DFT results

| Crystal | Symmetry | Method | Remark | Theoretical band gap [eV] |
|---|---|---|---|---|
| Mn4GaC | I422, #97 | HSE06 | not the ground state; doubtful | 0.00 |